Q: What does RPBE//r2SCAN+rVV10 give for the reaction Hf(CH3)3* + Cl* + CH4(g) → Hf(CH3)4* + HCl(g) at a top Hf atom (originally bonded to 4 O and 3 Cl) on chlorinated monoclinic HfO2(-111) surface at a Cl coverage of 9.2 nm⁻² (1.31 nm² cell) (remark: not checked against measurements; includes the strain of a crowded layer; may include a rearrangement of the surface)?
A: The reaction energy ΔE for taking up the ligand is 2.35 eV.

Q: What does rev-vdW-DF2//r2SCAN+rVV10 give for the reaction AlBr* + F* + SiBr4(g) → AlBr2* + SiFBr3(g) at a top Al atom (originally bonded to 3 O and 3 F) on fluorinated α-Al2O3(0001), θ(F) = 15.3 nm⁻² (1.37 nm² cell) (remark: not checked against measurements; a state may be metastable)?
A: The reaction energy ΔE for taking up the ligand is 1.25 eV.